Q: What does DFT (r2SCAN) give for In2Zn5S8 (I-4m2)?
A: The elastic constant (C11) is 105 GPa, the elastic constant (C12) is 24.4 GPa, the elastic constant (C13) is 48.0 GPa, the elastic constant (C33) is 83.1 GPa, the elastic constant (C44) is 40.1 GPa and the elastic constant (C66) is 16.8 GPa.

Q: What does DFT (r2SCAN) give for Ag4TeSe5 (I4/m)?
A: The elastic constant (C16) is 6.3 GPa.

Q: What does r²SCAN+rVV10 give for C14H12O5S (P-1)?
A: The elastic constant (C11) is 20.5 GPa, the elastic constant (C12) is 7.4 GPa, the elastic constant (C13) is 7.5 GPa, the elastic constant (C22) is 20.7 GPa, the elastic constant (C23) is 2.8 GPa and the elastic constant (C33) is 28.0 GPa.

Task: estimate the DFT (r2SCAN) result for Bi2FeZr3Hf3 (P-62m).
Answer: elastic constant (C11) 190 GPa, elastic constant (C12) 86.4 GPa, elastic constant (C13) 75.7 GPa, elastic constant (C33) 153 GPa and elastic constant (C44) 80.7 GPa

Q: What does DFT (r2SCAN) give for Sc2C (P-3m1)?
A: The elastic constant (C11) is 202 GPa, the elastic constant (C12) is 55.3 GPa, the elastic constant (C13) is 21.8 GPa, the elastic constant (C33) is 151 GPa, the elastic constant (C44) is 10.2 GPa and the elastic constant (C14) is -7.1 GPa.

Task: estimate the DFT (r2SCAN) result for RuMoV6 (Amm2).
Answer: elastic constant (C11) 293 GPa, elastic constant (C12) 205 GPa, elastic constant (C13) 159 GPa, elastic constant (C22) 333 GPa, elastic constant (C23) 156 GPa and elastic constant (C33) 355 GPa

Task: estimate the DFT (r2SCAN) result for CuLaGe2 (Cmcm).
Answer: elastic constant (C44) 62.4 GPa, elastic constant (C55) 54.2 GPa and elastic constant (C66) 60.3 GPa

Q: What does DFT (r2SCAN) give for Ga5Y3 (Pnma)?
A: The elastic constant (C44) is 48.7 GPa, the elastic constant (C55) is 38.7 GPa and the elastic constant (C66) is 47.4 GPa.

Task: estimate the DFT (r2SCAN) result for Rh2Ni6Mn (C2/m).
Answer: elastic constant (C46) -0.4 GPa

Task: estimate the r²SCAN+rVV10 result for Bi2OS2 (C2/m).
Answer: elastic constant (C44) 41.2 GPa, elastic constant (C55) 11.6 GPa, elastic constant (C66) 8.6 GPa, elastic constant (C15) -2.2 GPa, elastic constant (C25) -16.2 GPa and elastic constant (C35) -5.7 GPa

Task: estimate the DFT (r2SCAN) result for SnGaInO5 (P2/m).
Answer: elastic constant (C11) 209 GPa, elastic constant (C12) 114 GPa, elastic constant (C13) 113 GPa, elastic constant (C22) 348 GPa, elastic constant (C23) 115 GPa and elastic constant (C33) 217 GPa

Task: estimate the r²SCAN+U result for Cr2Mg2O7 (P-1).
Answer: elastic constant (C11) 162 GPa, elastic constant (C12) 64.0 GPa, elastic constant (C13) 61.2 GPa, elastic constant (C22) 145 GPa, elastic constant (C23) 53.6 GPa and elastic constant (C33) 171 GPa

Task: estimate the r²SCAN+rVV10 result for C22H28Ag2N4O10S2 (P-1).
Answer: elastic constant (C11) 22.4 GPa, elastic constant (C12) 15.8 GPa, elastic constant (C13) 35.5 GPa, elastic constant (C22) 19.0 GPa, elastic constant (C23) 19.9 GPa and elastic constant (C33) 93.2 GPa

Task: estimate the r²SCAN+rVV10 result for C12H12N10NiO4S2 (P-1).
Answer: elastic constant (C45) 2.9 GPa, elastic constant (C46) 5.4 GPa and elastic constant (C56) 5.2 GPa

Q: What does DFT (r2SCAN) give for RhPtSn2 (P-3m1)?
A: The elastic constant (C11) is 187 GPa, the elastic constant (C12) is 137 GPa, the elastic constant (C13) is 100 GPa, the elastic constant (C33) is 282 GPa, the elastic constant (C44) is 81.9 GPa and the elastic constant (C14) is 3.0 GPa.

Q: What does r²SCAN+rVV10 give for C24H28Nd2O26 (P-1)?
A: The elastic constant (C24) is 1.1 GPa, the elastic constant (C25) is -3.3 GPa, the elastic constant (C26) is -5.2 GPa, the elastic constant (C34) is 6.1 GPa, the elastic constant (C35) is -20.8 GPa and the elastic constant (C36) is -10.9 GPa.

Q: What does DFT (r2SCAN) give for Ir2SnGe (Pmmn)?
A: The elastic constant (C11) is 267 GPa, the elastic constant (C12) is 136 GPa, the elastic constant (C13) is 154 GPa, the elastic constant (C22) is 377 GPa, the elastic constant (C23) is 133 GPa and the elastic constant (C33) is 214 GPa.

Task: estimate the DFT (r2SCAN) result for CrMg6S8 (Fm-3m).
Answer: elastic constant (C11) 136 GPa, elastic constant (C12) 38.7 GPa and elastic constant (C44) 15.9 GPa

Task: estimate the DFT (r2SCAN) result for Co2PS3 (P2_1).
Answer: elastic constant (C44) 89.8 GPa, elastic constant (C55) 89.7 GPa, elastic constant (C66) 92.1 GPa, elastic constant (C15) 5.7 GPa, elastic constant (C25) -19.6 GPa and elastic constant (C35) 22.0 GPa

Task: estimate the r²SCAN+rVV10 result for Ba2OTe (P4/nmm).
Answer: elastic constant (C11) 66.1 GPa, elastic constant (C12) 47.9 GPa, elastic constant (C13) 15.1 GPa, elastic constant (C33) 79.4 GPa, elastic constant (C44) 11.4 GPa and elastic constant (C66) 39.4 GPa

Task: estimate the r²SCAN+rVV10 result for C12H24Br2N6S3Zn (R3).
Answer: elastic constant (C11) 29.6 GPa, elastic constant (C12) 12.6 GPa, elastic constant (C13) 10.9 GPa, elastic constant (C33) 17.8 GPa, elastic constant (C44) 6.9 GPa and elastic constant (C14) 0.1 GPa

Task: estimate the DFT (r2SCAN) result for Zr3AlS (Cmcm).
Answer: elastic constant (C11) 163 GPa, elastic constant (C12) 123 GPa, elastic constant (C13) 80.0 GPa, elastic constant (C22) 151 GPa, elastic constant (C23) 74.8 GPa and elastic constant (C33) 240 GPa

Task: estimate the DFT (r2SCAN) result for In9Pt13 (C2/m).
Answer: elastic constant (C44) 54.0 GPa, elastic constant (C55) 29.5 GPa, elastic constant (C66) 38.8 GPa, elastic constant (C15) 6.5 GPa, elastic constant (C25) 7.5 GPa and elastic constant (C35) -10.9 GPa

Q: What does DFT (r2SCAN) give for Pt3Pd7 (C2/m)?
A: The elastic constant (C11) is 295 GPa, the elastic constant (C12) is 187 GPa, the elastic constant (C13) is 138 GPa, the elastic constant (C22) is 252 GPa, the elastic constant (C23) is 184 GPa and the elastic constant (C33) is 285 GPa.